Simulation summary

wolframite-type NiMoO4 (P2/c), Hf substituting for Ni, 1 in 4
functional: DFT (r2SCAN)
remark: not the ground state
a-axis length: 4.670 Å
unit cell dimension b: 5.653 Å
c: 4.935 Å
doped-site bond distance d_avg, averaged over the 6 nearest neighbours: 2.073 Å
relative variation of the volume per atom: 3.521 %

YPdGa intermetallic (Pnma), (001) surface plane, 15.0 Å thick film
functional: r²SCAN+SOC
workfunction: 3.13 eV